Simulation summary

Cd on amorphous HfSiO4 by r2SCAN (remark: a learned potential made the glass; this method failed a lab check: effective work function on HfO₂) → effective work function 4.04 eV
Ba$_{3}$Sb/amorphous SiO$_{2}$ interface by r2SCAN (remark: a learned potential made the glass) → effective work function 2.68 eV, Φ$_{m}$ of the separated electrode 2.25 eV
Pt3Re on amorphous Al2O3 by r2SCAN (remark: a learned potential made the glass; this method failed a lab check: effective work function on HfO₂) → effective work function 5.26 eV
MoTa on amorphous Al2O3 by r2SCAN (remark: a learned potential made the glass; this method failed a lab check: effective work function on HfO₂) → effective work function 3.90 eV
HfSi/amorphous Al$_{2}$O$_{3}$ interface by r2SCAN (remark: a learned potential made the glass; this method failed a lab check: effective work function on HfO₂) → effective work function 3.71 eV
BaSi/amorphous Al$_{2}$O$_{3}$ interface by r2SCAN (remark: a learned potential made the glass; this method failed a lab check: effective work function on HfO₂) → effective work function 3.31 eV